Calculations on the etch step (*O)2SiCl2 + HCl(g) + H2O(g) → (*O)SiCl3 + *OH + H2O(g) (HCl breaking the Si-O back bond, with H2O as the proton's relay; once the site has reacted with 1 HCl) on a-SiO2 (4.1 OH/nm²) (1.45 nm² slab cell, reaction at the Si with starting bonds of 1.60 and 1.61 Å to O and 2.02 and 2.04 Å to Cl, of which the 1.61 Å one is cleaved) with RPBE//r2SCAN+rVV10 (remark: not checked against measurements; one patch of a glass that a learned potential made; one site of one small amorphous model; the surface is metastable, as it has a lower form) yield a total binding energy of the two coadsorbed reactants relative to the free molecules and surface (negative if bound) of -0.38 eV, an energy of reaction for infinitely separated reactants and products of -0.04 eV, a ΔE (separated reactants → adsorbed products) of -0.22 eV and a desorption energy E_des of the volatile product of 0.18 eV.

With HSE06-D3(BJ)//r2SCAN+rVV10, we obtain for the etch step (*Si)3SiH + HF(g) + HF(g) → (*Si)3SiF + HF(g) + H2(g) (HF replacing H, with a second HF as the proton's relay) on Si(111) with one H on each top Si atom (periodic surface cell, 1.15 nm² in area) (remark: not checked against measurements) a total binding energy of the two co-adsorbed molecules before reaction (negative if bound) of -0.46 eV, a reaction energy at infinite separation of both reactants and products of -0.84 eV, a ΔE_rxn (separated reactants → adsorbed products, before desorption) of -1.17 eV and a desorption energy of the two gaseous products together of 0.33 eV.

Calculations on the etch step (*Ge)2(*GeH)Si(OH) + H2O(g) + H2O(g) → (*Ge)(*GeH)Si(OH)2 + *GeH + H2O(g) (H2O breaking the Si-Ge back bond, with a second H2O as the proton's relay) on Si0.5Ge0.5(100)-(2×1), with one H on each dimer atom (at the Si that starts bonded to O at 1.66, Ge at 2.39, Ge at 2.39 and Ge at 2.46 Å, whose 2.39 Å bond breaks, 1.22 nm² cell) with HSE06-D3(BJ)//r2SCAN+rVV10 (remark: not checked against measurements; one random arrangement of the alloy) yield a total binding energy of the two coadsorbed reactants relative to the free molecules and surface (negative if bound) of -0.92 eV, an energy of reaction for infinitely separated reactants and products of -0.20 eV, an energy of reaction for the most favourable site examined, with reactants and products at infinite separation of -0.25 eV, a ΔE (separated reactants → adsorbed products) of -0.58 eV and a desorption energy E_des of the volatile product of 0.38 eV.

With HSE06-D3(BJ)//r2SCAN+rVV10, we obtain for the etch step *In + *PH + HF(g) + H2O(g) → *In-F + *PH-H + H2O(g) (HF splitting its H-F bond over In and PH, with H2O as the proton's relay) on InP(100)-(2×2), ending in P dimers with one H each (periodic surface cell, 1.39 nm² in area) (remark: not checked against measurements) a total binding energy of the two co-adsorbed molecules before reaction (negative if bound) of -1.00 eV, a reaction energy at infinite separation of both reactants and products of -0.35 eV, a ΔE_rxn (separated reactants → adsorbed products, before desorption) of -0.81 eV and a desorption energy of the volatile product of 0.45 eV.